HSE06 ΔSCF on r2SCAN+rVV10 geometries predicts that a surface Ga atom (bonded to 3 N, and to O of the adsorbate; level with the adsorbate-free surface's top heavy atom) beside intact adsorbed CoCp(CO)2 on clean GaN(10-10) surface (coverage 1.01 per nm²) (remark: its lab check passed, but had no case like this; its calibration, in a metal, may not carry over) has a binding energy Eb of the gallium 2p3/2 level with respect to the vacuum level of the surface without adsorbates (calibrated to one measured line) of 1122.07 eV.